Calculated properties

Within r2SCAN, an O vacancy with added F near the interface of SiO2 on Si0.75Ge0.25(001) strained to Si (distance from interface 1 into the Si0.75Ge0.25: 0.3 Å) (remark: one site in one model; not checked against measurements) is found to have an E_bind of F (isolated-atom reference, positive = stable against loss of the atom), same charge 0 with and without the atom of 4.41 eV, a F binding energy E_b (free-atom reference, E_F at the Si0.75Ge0.25 VBM, positive = bound) of 4.86 eV, a F binding energy E_b (free-atom reference, positive if bound, E_F at Si0.75Ge0.25 midgap) of 4.58 eV and an energy released on binding a free F atom with the Fermi level at the bottom of the Si0.75Ge0.25 conduction band of 4.62 eV. polar Pca2₁ ZrO2 with cation-site fractions of 3.12% Si and 3.12% Ti (σ = 0, Zr30SiTiO64 SQS (one configuration), lowest path found for P reversal of 32 f.u., no constraint on the path) was studied in HSE06 on r2SCAN+rVV10 geometries (remark: the polar phase is strongly distorted), where its calculated band gap (at the transition state) equals 5.0 eV. Within r2SCAN+rVV10, the reaction Hf(HCOO)* + F* + HCOOH(g) → Hf(HCOO)2* + HF(g) at a top Hf atom (originally bonded to 6 F) on amorphous HfOF2 (a-HfOF2) (1.39 nm² supercell) (remark: not checked against measurements; a state may be metastable; one site of one small amorphous model) is found to have a reaction energy of ligand uptake of -0.49 eV. Li migration by the vacancy mechanism in Ni2Al3 (P-3m1) (on Al's site, paired with a vacancy of Al) was studied in r2SCAN (remark: not checked against measurements; an upper bound; activation energies built on it missed their lab check), where its activation energy for migration within the (001) plane equals 0.97 eV, its upper bound on the 3D migration barrier equals 1.27 eV and its maximum saddle-point energy of the dopant-moving jumps, with the lowest dopant–vacancy pair as zero equals 0.23 eV. Within r2SCAN+rVV10 on r2SCAN geometries, cleavage on the (100) plane of HfC (Fm-3m) (cut between atomic planes 2.32 Å apart, with Hf and C outermost on both sides) (remark: not checked against measurements) is found to have a Griffith work of fracture after relaxation in a 1×1 in-plane cell (both fracture surfaces together) of 4.30 J/m2, a rigid decohesion energy (sum over both surfaces, no relaxation) of 4.51 J/m2 and a maximum traction under rigid separation (estimated at the r2SCAN peak-traction opening) of 32.0 GPa. A Ga atom (bonded to 5 O at 1.93 to 1.95 Å) in amorphous indium gallium oxide with an atomic In:Ga ratio of 1:5 (quenched structure 4, no defects) was studied in r2SCAN with semicore states (remark: such values missed their lab check; a learned potential made the glass), where its C_Q(⁷¹Ga) equals 24.6 MHz. An N atom (bonded to 2 C and Zr, and to Ga of the surface; one of 2 alike) of intact adsorbed Zr(NMe2)4 on pristine GaAs(110) (coverage = 0.74/nm2) was studied in r2SCAN ΔSCF on r2SCAN+rVV10 geometries (remark: not checked against measurements), where its change in N 1s binding energy from that of N bonded to 2 C and Zr in tetrakis(dimethylamino)zirconium vapour equals 0.83 eV, its initial-state contribution to the N 1s core-level shift relative to N bonded to 2 C and Zr in gas-phase Zr(NMe2)4 equals 2.47 eV and its final-state component of the N 1s XPS shift relative to N with 2 C and Zr neighbors in gaseous tetrakis(dimethylamido)zirconium equals -1.64 eV. Within PBEsol, Cr at the Ir(111)/α-quartz SiO2(0001) coincidence interface with O-terminated SiO2 (solute coverage 1 atom per 0.83 nm², 13:4 coincidence cell, 13.9° rotation, SiO2 strained -0.4% and -0.4%) (remark: the same calculation in r2SCAN missed its lab check; an idealized interface, with no sites tried inside the SiO2; the partner has distorted; the fracture surfaces are metastable; the bare oxygen-rich face may have a lower form) is found to have a Rice-Wang change in work of separation per solute atom, solute on the Ir fracture surface (negative if embrittling) of 0.49 eV. Within optB88-vdW on rev-vdW-DF2 geometries, an ordered monolayer of the amine C18H39N (R-NH2 → RNH2*, R = octadecyl) on bare (010) facet of the β polymorph of Ga2O3 (remark: this kind of calculation missed its lab check; at one density or more, includes a rearrangement of the surface) is found to have a surface coverage that minimizes the energy per molecule (out of 1.46, 2.91 and 4.37) of 1.46 molecules/nm². Within r2SCAN, Y substituted at the Ta position in non-crystalline Ni50Ta50 (averaged over the different sites) (remark: not checked against measurements; a learned potential made the glass; only 2 sites gave a value) is found to have a substitutional energy with respect to bulk yttrium and bulk tantalum of 1.49 eV. Within PBEsol ΔSCF on r2SCAN+rVV10 geometries, a Si atom (bonded to 4 H, and to O of the surface) of intact adsorbed SiH4 on bare monoclinic ZrO2(-111) (coverage 0.75 per nm²) (remark: not checked against measurements; at best metastable, as a reacted form is lower) is found to have a XPS chemical shift of Si 2p3/2 vs. Si bonded to 4 H in SiH4(g) of -1.61 eV. Within TASK on r2SCAN geometries, SiGe:V (F-43m, N_V = 7.3×10²⁰ cm⁻³, 3.12% of Ge sites) (ordered alloy, neutral dopants in a periodic supercell, undoped r2SCAN lattice parameters, without SOC) (remark: not checked against measurements) is found to have a M_tot per dopant of 2.78 Bohr magnetons, a V local moment of 2.32 Bohr magnetons and a mag. moment on the atoms bonded to V of -0.18 Bohr magnetons. Within RPBE on rescaled r2SCAN geometries, the substitutional-interstitial Si-C pair (Si on the Cu site) in CuAl2 (#140) (θ phase, supercell of 96 sites, pair separation 3.22 Å, no common host neighbour, C coordinated by 4 Al) (remark: not checked against measurements; the lone Si has another site of nearly the same energy; may not be converged with the k-mesh) is found to have a pair binding energy (positive when binding is favorable) of -0.007 eV. Within r2SCAN, C diffusion along the Σ13 (431)[-111] symmetric tilt grain boundary in fcc Cu (remark: this method missed its lab check) is found to have an energy of C in the substitutional position above its ground-state configuration there of 0.00 eV and an energy of C in the interstitial position above its ground-state configuration there of 0.01 eV. Within r2SCAN on HSE06 geometries, Zr on C's site in C (Fd-3m) (charge +1, spin 1/2, about Cs symmetry, nucleus: C with 4 C at 1.51 to 1.55 Å, 2.21 Å from the atom with the most spin, mean of 2 alike) is found to have a local spin population from Voronoi analysis of 0.033 electrons. a Si dangling bond (backed by three Si) near the interface of HfSiO4 on Si(001) (0.6 Å into the Si from interface 1, the upper (001) face of Si against HfSiO4, total charge 0, reaction: Si-H + HF → Si-F + H2) was studied in HSE06 + transition-state theory with a kT/h prefactor (remark: one path at one site in one model; not checked against measurements), where its log10 of the zero-point-energy-corrected forward reaction frequency in Hz (s⁻¹) at 125 °C equals -3.9, its log10 of the zero-point-energy-corrected forward reaction frequency in Hz (s⁻¹) at 400 °C equals 3.2, its common logarithm of the zero-point-corrected back-reaction rate in s⁻¹ at 125 °C equals -8.5 and its common logarithm of the zero-point-corrected back-reaction rate in s⁻¹ at 400 °C equals 0.4. An O atom (neighbours Ga at 1.87 Å (which has 4 O), Ga at 1.93 Å (4 O), In at 2.13 Å (6 O); 1.46 Å from the defect) at an O vacancy (charge +2; the missing O was bonded to 1 In and 2 Ga; nearest metals Ga at 1.7 Å, In at 2.4 Å, Ga at 2.9 Å, Ga at 3.0 Å and In at 3.4 Å) in a-InGaZnO (In:Ga:Zn = 3:2:1) was studied in LAK with a full core hole on r2SCAN geometries (remark: such values missed their lab check; a learned potential made the glass; includes a lasting rearrangement of the glass), where its chemical shift of the O K absorption edge onset vs. the same atom with the defect absent equals -0.09 eV and its O K-edge XAS centroid shift vs. the same atom in the defect-free structure equals -0.36 eV. the Ru(0001)/w-Al0.67Sc0.33N(0001)/Ru(0001) junction in short circuit (8 cation planes thick, ordered alloy with zigzag chains of the rarer cation, hcp Ru strained to fit the film, abrupt single-domain model, with 2/3 N added for each outermost cation at its top interface, at the bottom electrode) was studied in PBEsol on r2SCAN+rVV10 geometries (remark: the same calculation in r2SCAN+rVV10 missed its lab check; includes any change in the interface's bonding), where its electron barrier with polarization pointing away from the electrode minus that with it pointing toward the electrode equals -0.18 eV. Within ωB97M-V//r2SCAN+rVV10, the ligand transfer O* + SO2Cl2 → O-SO2Cl* + Cl*, which hands Cl to a top Hf atom (originally bonded to 5 O) on bare a-HfO2 slab (1.19 nm² supercell) (remark: not checked against measurements; one patch of a glass that a learned potential made) is found to have an activation energy from the adsorbed state of 0.60 eV and a relative energy of the transition state, with the separated reactants as zero of -0.53 eV. direct CN dissociation (CN* → C* + N*) on N-covered Ir(111) with 5.8 N adatoms per nm² before reaction (supercell area of 1.03 nm²) was studied in harmonic transition-state theory on rev-vdW-DF2 (remark: this method missed its lab check on clean surfaces' barriers; the barrier may be too high, as the path starts above the reactants' lowest state), where its base-10 logarithm of the forward reaction rate constant in s⁻¹ at 200 °C equals -16.4, its base-10 logarithm of the forward reaction rate constant in s⁻¹ at 300 °C equals -11.4, its base-10 logarithm of the forward reaction rate constant in s⁻¹ at 400 °C equals -8.0 and its log10 of the reverse rate constant in s⁻¹ at 300 °C, per site at unit coverages equals 0.0. HfO2, tetragonal, S.G. P42/nmc, cation sites 6.25% Sr and 6.25% Mo (fully relaxed Hf28Sr2Mo2O64 supercell, one special quasi-random structure) was studied in PBEsol (remark: not checked against measurements; the tetragonal cell is distorted, and is tetragonal only on average), where its average high-frequency dielectric constant ε_∞ equals 5.26. Within r2SCAN, an O atom (bonded to 4 In; 3.87 Å from the defect) at an O vacancy holding two H (charge 0; as two H on metals; the missing O was bonded to 3 In and 1 Ga; nearest metals Ga at 1.8 Å, In at 2.3 Å, In at 2.4 Å, In at 2.5 Å and In at 3.6 Å) in a-InGaZnO (In:Ga:Zn = 10:1:1) (remark: not checked against measurements; a learned potential made the glass; includes a lasting rearrangement of the glass; with the core hole its sign may differ) is found to have an initial-state O 1s binding energy relative to the average for oxygen in the defect-free film of -0.15 eV and a change in the atom's initial-state O 1s binding energy on introducing the defect of -0.10 eV. Within r2SCAN molecular dynamics, one impact of a neutral 50 eV Ar atom on β-Si3N4(0001) with 6.0 F per nm² alongside 6.0 NH per nm² (perpendicular impact on a slab at 0 K, lateral offsets of 0.15 Å from H lying 0.7 Å above the uppermost host atom and 0.52 Å from N lying 0.2 Å below it, depth positive below that atom) (remark: one trajectory, not a mean) is found to have a kinetic energy (KE) of the substrate atoms at a simulation time of 253.4 fs of 9.35 eV and a kinetic energy (KE) of the substrate atoms at a simulation time of 335 fs of 6.31 eV. a vacuum-separated Hf0.5Zr0.5O2 (100) slab containing 6 cation planes and constructed from the antipolar orthorhombic structure (space group Pbca) (Miller indices referred to a 10.0 × 5.2 × 5.1 Å cell, alternating Hf and Zr planes, 1 O adsorbed as peroxide per 27 Å² cell on each surface) was studied in r2SCAN+rVV10 (remark: not checked against measurements; rough), where its triplet–singlet energy difference (positive when the singlet is lower) equals 4.3 eV. Ruthenium on the gallium site (Ru_Ga) in wurtzite GaN (#186) (charge +2, spin 1/2, about Cs symmetry, nucleus: Ga with 4 N at 1.93 to 2.03 Å, 3.26 Å from the atom with the most spin) was studied in r2SCAN on HSE06 geometries (remark: the isotropic part lacks core polarization; in a test radical the isotropic part was over 25% off the all-electron value), where its isotropic hyperfine parameter a(⁶⁹Ga) equals 18.4 MHz and its ⁶⁹Ga anisotropic hyperfine parameter b (A∥ = a + 2b) equals 6.57 MHz. An O atom (bonded to 1 Ga and 2 Zn; 1.68 Å from the defect) at an O vacancy (charge +2; the missing O was bonded to 2 Ga and 1 Zn; nearest metals Zn at 1.5 Å, Ga at 2.1 Å, Ga at 2.9 Å, Zn at 3.1 Å and Ga at 3.3 Å) in amorphous gallium zinc oxide with an atomic Ga:Zn ratio of 1:1 was studied in HSE06 on r2SCAN geometries (remark: such values missed their lab check; a learned potential made the glass; includes a lasting rearrangement of the glass), where its nuclear quadrupole coupling constant C_Q of ¹⁷O equals 4.72 MHz. Within rev-vdW-DF2//r2SCAN+rVV10, the removal of one surface atom as GeF2(g) on partially F-substituted Ge(100)-(2×1):Cl (one Cl per dimer atom, 3.1 Cl nm⁻² exchanged for F) (1.28 nm² supercell) (remark: not checked against measurements; an upper bound) is found to have a removal energy at the easiest site found, with any ligands taken from the surface of 2.17 eV. the gas-phase dissociation YH(OiPr)2 → Y(OiPr)2 + H was studied in r2SCAN-D4//ωB97X-D3(BJ) (remark: not checked against measurements), where its BDE at 0 K equals 2.78 eV. Within ωB97X-D3(BJ), the gas-phase abstraction Ru(PhEt)(chd) + F → Ru(cyclo[C(CHCH3)CHCHCHCHCH])(chd) + HF (PhEt: ethylbenzene, chd: 1,3-cyclohexadiene) is found to have an activation entropy at 298 K and 1 bar relative to the separated reactants on the doublet surface of -125.5 J/(mol K) and a change in zero-point energy on going from the free reactants to the doublet transition state of -11.3 kJ mol⁻¹. AlP:Zn (F-43m, N_Zn = 7.6×10²⁰ cm⁻³, 3.12% of Al sites) (neutral dopants in a periodic supercell, undoped r2SCAN lattice parameters, without SOC) was studied in r2SCAN (remark: the same calculation in HSE06 missed its lab check), where its optical effective mass m*_opt (undoped host, rigid bands, same hole concentration) equals 0.642 mₑ and its unscreened plasmon energy of the undoped host at matched hole density in the rigid-band approximation (RBA) equals 1.28 eV. Within r2SCAN on r2SCAN+rVV10 geometries, an O atom (bonded to C; one of 2 alike) of intact adsorbed dicobalt hexacarbonyl tert-butylacetylene on clean cubic TaN(100) in a distorted geometry (coverage = 0.65/nm2) (remark: the thin slab distorts; the surface is metastable, as it has a lower form; a lower magnetic state wasn't used; partly dissociated, with a bond stretched by over 18%) is found to have a Q_Bader of O (ground state) of -1.16 e. The substitutional-interstitial Mo-O pair (Mo on the Al site) in Al (#225) (supercell with 108 lattice sites) was studied in RPBE on rescaled r2SCAN geometries (remark: not checked against measurements; may not be converged with the k-mesh), where its E_b of the most stable configuration found (E_b > 0 for attraction) equals 0.042 eV.